Calculated properties

An O atom (neighbours Zn at 1.97 Å (which has 4 O), Zn at 1.97 Å (4 O), In at 2.08 Å (5 O), Zn at 2.19 Å (5 O)) in amorphous phase of In-Ga-Zn-O with 5:1:6 cation stoichiometry (sample 2, generated by quenching, no defect introduced, smeared by 1 eV, energy axis anchored to the peak position measured for ZnO) was studied in r²SCAN with a full core hole (remark: not checked against measurements; a learned potential made the glass), where its peak cross-section of the O K-edge absorption (1st of 4 peaks) equals 0.83 Mb, its peak cross-section of the O K-edge absorption (2nd of 4 peaks) equals 0.87 Mb, its peak cross-section of the O K-edge absorption (3rd of 4 peaks) equals 0.52 Mb and its peak cross-section of the O K-edge absorption (4th of 4 peaks) equals 0.36 Mb. wurtzite ZnO with Li on 4.17% of the cation sites and Ga on 4.17% of the cation sites (stress-free, one quasi-random Zn44Li2Ga2O48 cell) was studied in DFT-PBEsol (remark: the same calculation in r2SCAN+rVV10 missed its lab check), where its optical permittivity perpendicular to c equals 5.04 and its optical permittivity along c equals 5.09. Within DFT (LDA), polar orthorhombic (Pca21) HfO2 with Al on 12.5% of the cation sites and compensating vacancies on 3.12% of the O sites, with the dopants clustered on neighbouring sites (stress-free, Hf28Al4O62 cell, single domain, axis 1 the long one and 3 along the polarization as counted from fluorite) (remark: not checked against measurements) is found to have a piezoelectric constant e33 of -1.61 C/m², a piezoelectric constant e31 of -1.30 C/m², a piezoelectric constant e32 of -1.16 C/m², a piezoelectric constant e15 of -0.20 C/m² and a piezoelectric constant e24 of 0.46 C/m². the gas-phase dissociation CH2OMe⁻ (rearranged) → OCH3⁻ + CH2 (parent molecule: methoxymethyl radical) was studied in ωB97M-V//ωB97X-D3(BJ) (remark: not checked against measurements), where its dissociation energy at 0 K equals 4.46 eV.